Formula & Case & Functional & Remark & Result \\
\hline
4H-silicon carbide & P(Si)–O(i) center, 4H polytype, charge +1, C1 symmetry, local vibrational mode: the 3rd highest of 3 found about its light atoms, mostly of atoms other than the defect's O and P, in a phonon gap & r2SCAN & its lab check passed, but had no case like this; the defect has a further local mode, which wasn't calculated & harmonic wavenumber ν̃ 702 1/cm \\
Si(001)-(2×1):H surface & band of the symmetric B-H stretch of BH2 bonded to Ge and Si (one mode per cell) at the reacting site after the step BH3(g) + H* → BH2* + H2(g) (at a surface Ge atom next to Si), 2.4 nm² cell & r2SCAN+rVV10 & the product may have lower forms & band position (harmonic approximation) 2542 1/cm; 0→1 transition wavenumber (Morse oscillator estimate) 2439 1/cm; harmonic frequency of the deuterated isotopologue (D replacing H) 1838 1/cm \\